DFT results

DFT-r2SCAN predicts that Mn5Ge3N8 [P222_1, orthorhombic] has a largest atomic moment of 3.77 μB, a magnetisation of 0.19 T, a size of the spin polarisation at Fermi level of 100 % and a lead of parallel spins over the best other order of -265 meV per magnetic atom.

r2SCAN+U predicts that Na2CrMoO4 [P2/m, monoclinic] has a largest atomic moment of 2.47 μB, a magnetisation of 0.00 T and a lead of parallel spins over the best other order of -86.2 meV per magnetic atom.

DFT-PBE predicts that LiUCoIr5 [P4/mmm, tetragonal] has a largest atomic moment of 1.50 μB, a magnetisation of 0.00 T, a size of the spin polarisation at Fermi level of 0.0 % and a lead of parallel spins over the best other order of -8 meV per magnetic atom.

r2SCAN+U gives Li4V3O8 [P4_332, cubic] (remark: the magnetic order is undecided) a largest atomic moment of 0.79 μB and a magnetisation of 0.25 T.